Computed values

Mg3Al2SiO8 [Cm], -0.5% biaxial strain in the (010) plane by HSE06 => calculated smallest direct gap 5.461 eV